DFT results

According to GFN1-xTB (tight binding), a nanosheet of NbW2S5Se (+3% uniaxial strain along a shortest lattice vector) has a N(E) within ~0.2 eV of E_F of 0.596 states/eV per atom, a strain energy E_s of 6.448 meV/atom and a uniaxial membrane stress (negative in compression) of 2.310 N/m.

At the LDA level, HfSi3C2Ge2 (space group P3m1) shows a N(E) within ~0.2 eV of E_F of 0.347 states/eV per atom.

At the LDA (VWN) level, TiAgAl2 (space group Fm-3m) shows a N(E) within ~0.2 eV of E_F of 0.904 states/eV per atom, a mean magnitude of the group velocity on the Fermi surface of 2.777 10⁵ m/s and a maximum local spin moment of 0.000 μ_B.

According to RPBE, rhombohedral antimony (-0.5% biaxial strain in the (0001) plane) (remark: doubtful: the k-mesh, or the interpolation on it, may be too coarse) has a N(E) within ~0.2 eV of E_F of 0.077 states/eV per atom.

At the LDA level, Zr2WHfSi4 (space group Pm) shows a N(E) within ~0.2 eV of E_F of 0.497 states/eV per atom.

At the PBEsol+SOC level, Cs3Sr (space group Pm-3m) (on the lattice of Rb3Sr) shows a N(E) within ~0.2 eV of E_F of 1.337 states/eV per atom and a mean magnitude of the group velocity on the Fermi surface of 2.935 10⁵ m/s.

At the r²SCAN level, magnesium ditelluride (space group P6_3/mmc) shows a N(E) within ~0.2 eV of E_F of 0.143 states/eV per atom.

At the PBEsol level, CrTi3ZrN5 (space group I4mm) (-0.8% biaxial strain in the (001) plane) shows a N(E) within ~0.2 eV of E_F of 0.361 states/eV per atom, a DOS spin polarization near E_F of -13.00 %, a maximum local spin moment of 1.956 μ_B, a strain energy E_s of 2.569 meV/atom and an average in-plane stress (tensile positive) of -5.419 GPa.

According to PBE, Fe2PCl (space group P3m1) (on the lattice of Co2PCl) has a N(E) within ~0.2 eV of E_F of 0.710 states/eV per atom, a DOS spin polarization near E_F of -74.84 % and a maximum local spin moment of 2.893 μ_B.

According to r²SCAN, NbWSi4 (space group C2/m) (-1% biaxial strain in the (001) plane) has a N(E) within ~0.2 eV of E_F of 0.248 states/eV per atom, a strain energy E_s of 4.141 meV/atom and an average in-plane stress (tensile positive) of -4.633 GPa.

At the PBEsol level, Ag2NiSn (space group P4/nmm) (-3% biaxial strain in the (001) plane) shows a N(E) within ~0.2 eV of E_F of 0.514 states/eV per atom and an average in-plane stress (tensile positive) of -1.637 GPa.

According to PBE, RuNbO4 (space group Cmmm) has a N(E) within ~0.2 eV of E_F of 0.563 states/eV per atom, a DOS spin polarization near E_F of -45.49 %, a Hill shear modulus of 79.22 GPa, a Young's modulus E in the Hill approximation of 213.0 GPa and a maximum local spin moment of 0.814 μ_B.